Computed values

fluorinated monoclinic HfO<sub>2</sub>(-111) at a coverage of 18.3 F nm⁻², recoil ejection of HfF5 from the surface, kick along the outward normal to the group HfF5 as a whole with ligands that it shared with its neighbours, which has 3 Hf-O and 7 F-Hf bonds to the surface and whose Hf lies 1.78 Å below the highest atom, 1.31 nm² cell at 0 K, one trajectory after a recoil of 11.4 eV, the departing fragment being the kicked atoms with any ligands that hung on them, less any that have broken away
functional: r2SCAN molecular dynamics
remark: may be off, as the trajectory didn't conserve energy well
M<sub>frag</sub> (atomic spheres) at 20.04 fs: 0.00 μ_B
M<sub>frag</sub> (atomic spheres) at 44.04 fs: 0.00 μ_B
M<sub>frag</sub> (atomic spheres) at 74.04 fs: 0.00 μ_B
M<sub>frag</sub> (atomic spheres) at 109.49 fs: 0.00 μ_B
M<sub>frag</sub> (atomic spheres) at 157.51 fs: 0.00 μ_B
M<sub>frag</sub> (atomic spheres) at 214.01 fs: 0.00 μ_B